DFT results

When FeNbSb half-Heusler is calculated with r2SCAN+rVV10, the enthalpy of formation is -0.27 eV atom⁻¹. We ran GGA-PBE on PtNiS2 (R3m) (remark: doubtful: it includes the strain energy of another functional's geometry) and found that its enthalpy of formation is -0.23 eV atom⁻¹. We ran GGA-PBE on TaSiC2 (P63mc) and found that its enthalpy of formation is 0.09 eV atom⁻¹. When SnPtS2Se2 (Pm) is calculated with rev-vdW-DF2 (remark: doubtful: it includes the strain energy of another functional's geometry), the enthalpy of formation is -0.41 eV atom⁻¹. When orthorhombic N2NbTa (Pmm2, no. 25) is calculated with GGA-PBE, the enthalpy of formation is -1.26 eV atom⁻¹. We ran r2SCAN meta-GGA on tetragonal AgAlCo (I4mm, no. 107) and found that its enthalpy of formation is 0.02 eV atom⁻¹. We ran GGA-PBE on orthorhombic CdO4SnZn (Pmc2_1, no. 26) and found that its enthalpy of formation is -1.35 eV atom⁻¹. We ran r2SCAN+D4 on monoclinic Al6As5In2N3 (Pm, no. 6) (remark: doubtful: it includes the strain energy of another functional's geometry) and found that its enthalpy of formation is -0.57 eV atom⁻¹. We ran vdW-DF2 on tetragonal NbSi3V4 (I4/mcm, no. 140) and found that its enthalpy of formation is -0.27 eV atom⁻¹. We ran PET-OMAD-S (machine-learned potential) on monoclinic Cu2SSe3 (Pm, no. 6) and found that its enthalpy of formation is -0.12 eV atom⁻¹. When trigonal GaLiS2 (P3m1, no. 156) is calculated with DFT-LDA (remark: doubtful: it includes the strain energy of another functional's geometry), the enthalpy of formation is -1.02 eV atom⁻¹. We ran RPBE+D3 on 4H-CSi (remark: doubtful: it includes the strain energy of another functional's geometry) and found that its enthalpy of formation is -0.29 eV atom⁻¹. Measurements on it find a formation enthalpy of -66.6 kJ/mol (4H).